DFT results

Q: What does SevenNet-0 (machine-learned potential) give for AlIn$_{3}$O$_{6}$ (R3, No. 146)?
A: The c$_{44}$ is 59.83 GPa, the polycrystalline Poisson's ratio ν (Hill average) is 0.323, the aggregate compressional wave velocity V$_{P}$ is 6.167 km s⁻¹, the v$_{t}$ (polycrystal) is 3.151 km s⁻¹ and the Debye temperature from elastic constants is 459.0 K.

Q: What does PET-OMAD-S (machine-learned potential) give for KBC (P$\bar{6}$m2, No. 187)?
A: The c$_{44}$ is 62.12 GPa, the polycrystalline Poisson's ratio ν (Hill average) is 0.140, the aggregate compressional wave velocity V$_{P}$ is 9.142 km s⁻¹, the v$_{t}$ (polycrystal) is 5.913 km s⁻¹ and the Debye temperature from elastic constants is 860.5 K.